CaCo2(P2O7)2 (space group P1) was studied in r²SCAN+U shifted to the HSE06 gap, where its n(0) equals 1.86, its ε∞ equals 3.46, its real refractive index (589 nm) equals 2.02, its Δn(λ → ∞) equals 0.205, its Δn(589 nm) equals 0.367 and its direct optical absorption onset E_onset at 1 μm⁻¹ equals 2.51 eV.

Ca3MnO4 (space group Cmmm) was studied in r²SCAN+U, where its average spin moment per Mn atom including induced moments equals 5 μ_B.